Within transition-state theory on rev-vdW-DF2//r2SCAN+rVV10 (no better than guessing on published processes), the initial uptake of MoOF4 after the inhibitor acetic acid (100 Pa; a full layer wherever it stays) on bare W(110) versus amorphous Si₃N₄ with 4.3 NH₂ and 4.3 NH per nm² (precursor supplied at 10 Pa) (remark: this method missed its lab check on sticking probabilities; first steps on ideal surfaces, not a film's selectivity; one patch of a glass that a learned potential made; the slab has a lower form; this approach missed its lab check on selectivity; uptake on Si3N4 is rough; uptake on W(110) is rough) is found to have a lg of the substrate-to-substrate uptake rate ratio, W(110) divided by Si₃N₄, T = 250 °C of -11.6 and a lg of the substrate-to-substrate uptake rate ratio, W(110) divided by Si₃N₄, T = 400 °C of -10.2.